First-principles data

Formula, Case, Method, Remark, Calculated pre-reaction bandgap of the thin slab with surface states included [eV], E_HOMO − E_vac of the slab before the reaction step [eV], Vacuum-aligned lowest empty level of the slab before the surface reaction [eV], "Calculated E_LUMO − E_HOMO of the thin slab after the step (surface states counted, any volatile product removed) [eV]", Position of the slab's highest filled level on the vacuum scale following the reaction and release of any volatile product [eV], Slab LUMO energy relative to vacuum after the reaction step (any gaseous product removed) [eV]
Cl-covered Si(001)-2×1, "reaction P(SiH3)3(g) + Cl* → P(SiH3)2* + SiH3Cl(g) (exchange with a surface group; the two bonds swap partners) at a surface Si atom, 2.36 nm² cell", HSE06-D3(BJ)//r2SCAN+rVV10, "its k-points omit Γ, so the gap may be too wide", 2.28, -6.70, -4.42, 2.27, -6.52, -4.25